Simulation summary

DFT-r2SCAN gives Sn substituting for Ta in ferroelectric lithium tantalate (R3c) a Q_Bader(Sn), q = +1 of 2.61 e.